Calculated properties

crystal; case; theory; remark; result
O interstitial in a stack of monoclinic HfO2(001) between two TaN(001) electrodes; interface 1, 3.4 Å on the electrode side, density per area 7.5×10¹³ cm⁻²; DFT (r2SCAN); one site in one model; length of the O atom's shortest bond, to Ta 2.02 Å
interstitial O in a stack of amorphous Al2O3 sandwiched between TaN(001) electrodes; interface 1, 2.9 Å on the electrode side, density per area 8.0×10¹³ cm⁻²; DFT (r2SCAN); "one site in one model; the defect moves or rebonds away from this site"; "length of the O atom's shortest bond, to Ta 2 Å; Bader charge of the O atom -1.34 e"
interstitial O atom in a TaN(001)/amorphous SiO2/TaN(001) structure with 4.0 O/nm² added; interface 1, 3.3 Å on the electrode side, density per area 8.0×10¹³ cm⁻²; DFT (r2SCAN); one site in one model; "length of the O atom's shortest bond, to Ta 2.03 Å; Bader charge of the O atom -1.29 e"